Calculated properties

- CdInSbS (R3m), (11-20) surface, 8.8 Å film: MACE-MPA-0+D3(BJ) (machine-learned potential) E_surf 0.44 J/m2
- MgNi2Al (Fm-3m), neutral C interstitial, 32-atom cell, from the pure elements: hybrid DFT (HSE06) (remark: doubtful: it includes the strain energy of another functional's geometry) defect formation energy 2.24 eV
- CaV₂O₅ (P2₁/m, monoclinic), Hf(Ca) center, 1 in 4: DFT (PBEsol) (remark: doubtful: it relaxed to a cell whose proportions differ from the given one's by over 8%) calculated energy separation between the highest filled and lowest empty states 0.000 eV
- Fr₂MgH₄ (I4/mmm, tetragonal), Hᵢ⁰ center, 35-atom cell: DFT (PBEsol) (remark: doubtful: differences from other cells or methods may come from unequal k-meshes, smearings or other settings) maximum spin magnetic moment on a single atom 0.591 μ_B
- A15 trimolybdenum silicide (Pm3̄n, cubic), W(Si) center, 1 in 8: r2SCAN+D3(BJ)-ATM+SOC N(E) within ~0.4 eV of E_F 0.547 states/eV per atom
- CdHgZn₈Se₆Te₄ (C2, monoclinic): DFT (PBEsol) directionally averaged hole effective mass (harmonic mean) 0.162 mₑ, alloy formation enthalpy from the Imm2 parent compounds CdZn₄Se₃Te₂ and HgZn₄Se₃Te₂ -0.130 meV atom⁻¹
- Zr₂VSe₆ (R3̄, rhombohedral): BEEF-vdW N(E) within ~0.2 eV of E_F 0.563 states/eV per atom, near-E_F spin polarization 80.61 %, maximum spin magnetic moment on a single atom 1.333 μ_B
- Sc₄Sn₃ (I4̄3d, cubic): DFT (r2SCAN) (remark: doubtful: the average over energy may be far from the value at the Fermi level itself, and can even change the other way) N(E) within ~0.4 eV of E_F 0.601 states/eV per atom